r2SCAN with HSE06 band edges gives the TiOs/6H-SiC(0001) metal-semiconductor junction (remark: this method failed its lab check) an electron Schottky barrier of 1.07 eV and a hole Schottky barrier of 1.84 eV.
DFT (r2SCAN) predicts that the Si3Ge/a-Y2Zr2O7 interface (remark: a learned potential made the glass; this method failed its lab check) has a volumetric mass density of the gate dielectric of 5.109 g/cm³ and a high-frequency dielectric constant of the insulator of 4.062.
r2SCAN+rVV10 with HSE06 band edges gives rhombohedral GeTe(11-20)/SiO2(100) [P41212] a valence band discontinuity ΔEv (positive if higher in the film) of 4.23 eV and a conduction band discontinuity ΔEc (positive if higher in the film) of -2.62 eV.
r2SCAN+rVV10 with dielectric-dependent hybrid r2SCAN band edges predicts that ZnSnP2(100)/InGaAs2(001) [zincblende (100)] (remark: not checked against measurements) has a valence band discontinuity ΔEv (positive if higher in the film) of -0.27 eV and a conduction band discontinuity ΔEc (positive if higher in the film) of 0.92 eV.
r2SCAN+rVV10 gives a Sr2Nb5O9(001)/SmRh(110) stack a work of interfacial separation of 1.65 J m-2, a shortest interfacial contact distance of 2.41 Å and a work function difference (film minus the substrate) of -0.57 eV.
r2SCAN+rVV10 predicts that P-421c Pd4S(100) on P2/c GdTaO4(001) has a shortest interfacial contact distance of 2.08 Å and an interface dipole potential of 0.09 eV.
r2SCAN+rVV10 with HSE06 band edges predicts that monoclinic HfZrO4(001) [ferroelectric hafnia (100)]/Sb2TeSe2(0001) has a valence band discontinuity ΔEv (positive if higher in the film) of -3.67 eV and a conduction band discontinuity ΔEc (positive if higher in the film) of 1.55 eV.
r2SCAN+rVV10 predicts that P-3m1 PtSe2(0001) on Pnma Co2Si(001) has a work of interfacial separation of 1.20 J m-2, a shortest interfacial contact distance of 2.21 Å and a work function difference (film minus the substrate) of 0.15 eV.